DFT results

monoclinic Mo2WAl (P2/m), +1.6% biaxial strain in the (100) plane, other dimensions held
functional: SCAN
density of states within about 0.2 eV of the Fermi energy: 0.636 states/eV per atom
average Fermi velocity: 4.363 10⁵ m/s

MnSb2F12, nanosheet, +0.75% uniaxial strain in its plane, at right angles to a shortest lattice vector
functional: HSE03
magnetization M: 0.33 Bohr magnetons per atom

trigonal ZrSnS2Se2 (P3m1)
functional: optB88-vdW
calculated bandgap: 0.00 eV

monoclinic Sn2Cu3Ni3 (Pm), +2% uniaxial strain along [100]
functional: GGA-PBEsol
density of states within about 0.2 eV of the Fermi energy: 0.507 states/eV per atom
strain energy per atom: 1.769 meV atom⁻¹
σ_uniaxial (tensile > 0): 2.140 GPa

hexagonal YGaLu2O6 (P-6m2)
functional: MACE-MPA-0+D3(BJ) (machine-learned potential)
Hill shear modulus: 62.21 GPa
Young's modulus E in the Hill approximation: 164.4 GPa
elastic stiffness constant C11: 250.9 GPa
elastic stiffness constant C12: 141.6 GPa
elastic stiffness constant C13: 105.6 GPa
elastic stiffness constant C33: 194.2 GPa

cubic Cu7Ni (Fm-3m), -1% biaxial strain in the (001) plane
functional: EAM (force field)
cell volume per atom: 11.7 Å³/atom

orthorhombic MoZrSi4 (Cmme)
functional: GGA-PBEsol
density of states within about 0.4 eV of the Fermi energy: 0.289 states/eV per atom

orthorhombic Hf2PbCaO6 (Amm2)
functional: GW (G0W0 from PBE)
calculated E_g^dir: 4.437 eV

rhombohedral Zn4CdS5 (R3m), +1.2% biaxial strain in the (10-10) plane
functional: GGA-PBEsol
CBM effective mass: 0.16 m0

tetragonal AuPtFe6 (P4/mmm), +1.5% uniaxial strain along [110], other dimensions held
functional: GGA-PBEsol
magnetization M: 2.03 Bohr magnetons per atom

carbon, nanosheet
functional: PET-OMat-S (machine-learned potential)
mean 2D Young's modulus: 333.0 N/m

monoclinic Nb5HfN6 (C2/m), -1.2% uniaxial strain along [100]
functional: r²SCAN
density of states within about 0.4 eV of the Fermi energy: 0.344 states/eV per atom